formula & symmetry & functional & remark & energy of formation [eV per atom] & experiment \\
\hline
monoclinic Ge3Si2C & Cm & TM & doubtful: it includes the strain energy of another functional's geometry & 0.23 & - \\
rhombohedral ZnZrO3 (zinc zirconate) & R3c & DFT (PBEsol) & - & -2.64 & - \\
rhombohedral InBiF6 & R-3 & PET-MAD-S 1.6 (machine-learned potential) & - & -2.67 & - \\
orthorhombic AlNiRu & Cmcm & MACE-MPA-0 (machine-learned potential) & - & -0.27 & - \\
tetragonal SnCaS2 & P4/mmm & PET-OMat-S (machine-learned potential) & - & -1.28 & - \\
tetragonal ZnRu3Si2 & P4/mmm & PET-OMat-S (machine-learned potential) & - & -0.45 & - \\
ZrFeRhIn & F-43m & r2SCAN meta-GGA & - & -0.37 & - \\
Cu2NiAl3 & P4/mmm & DFT-LDA & - & -0.38 & - \\
trigonal WMoSi2C4 & P3m1 & HSE06 hybrid DFT & doubtful: it includes the strain energy of another functional's geometry & 0.23 & - \\
PdSnBi & R-3m & HSE06+D3(BJ) & - & -0.41 & - \\
MgPtSi & Pnma & MS2 & doubtful: it includes the strain energy of another functional's geometry & -0.63 & - \\
orthorhombic Ba4SrMgN2Bi2 & Cmmm & DFT (PBEsol) & - & -0.83 & - \\
hexagonal Zn3Fe2Ge & P63/mmc & r2SCAN meta-GGA & - & 0.24 & - \\
rhombohedral Co10MoNb & R-3 & r2SCAN-L & doubtful: it includes the strain energy of another functional's geometry & 0.09 & - \\
CsK3S2 & I-42d & DFT (PBEsol) & - & -1.06 & - \\
monoclinic Al5Cu2Co2Ag & C2/m & DFT-LDA & doubtful: it includes the strain energy of another functional's geometry & -0.33 & - \\
hexagonal Hf2Se (dihafnium selenide) & P63/mmc & r2SCAN+SOC & - & -0.93 & - \\
tetragonal Mg4Au4Pt & I4/mmm & vdW-DF3-opt2 & doubtful: it includes the strain energy of another functional's geometry & -0.54 & - \\
Mn4Fe2PbSi & P-4m2 & DFT (PBEsol) & doubtful & 0.04 & - \\
Fe3Ge & Fm-3m & MACE-MPA-0 (machine-learned potential) & - & -0.10 & - \\
orthorhombic Ni2Ru3GeSi4 & Amm2 & GAM & - & -0.95 & - \\
In6GaSb7 & R3 & vdW-DF3-opt1 & - & -0.08 & - \\
hexagonal Zr6LuSc & P-6m2 & r2SCAN meta-GGA & - & -0.01 & - \\
hexagonal Pt5Ta & P-62m & r2SCAN meta-GGA & - & -0.50 & - \\
MgNiO2 & P4/mmm & RPA@r2SCAN & - & -2.07 & - \\
cubic SnMn3 & Pm-3n & DFT (PBEsol) & not the ground state & 0.25 & - \\
PbZrSe3 & Pm-3m & MACE-MPA-0 (machine-learned potential) & - & -0.70 & - \\
orthorhombic WAs & Cmcm & AM05 & doubtful: it includes the strain energy of another functional's geometry & 0.20 & - \\
orthorhombic Hg4AuAgZr2 & Amm2 & DFT (PBEsol) & - & -0.24 & - \\
XeF2 & I4/mmm & DFT-LDA & - & -0.83 & formation enthalpy -39.2 kcal/mol, or -0.567 eV/atom (solid, 298 K) \\
orthorhombic HfGe7N8O4 & Imm2 & r2SCAN meta-GGA & - & -0.58 & - \\
triclinic FeCuBr2I2 & P1 & DFT-LDA & doubtful: it includes the strain energy of another functional's geometry & -0.51 & - \\